Task: estimate the HSE06 result for Cd1 Hg3 S2 Se2 in Amm2.
Answer: formation energy -0.38 eV/atom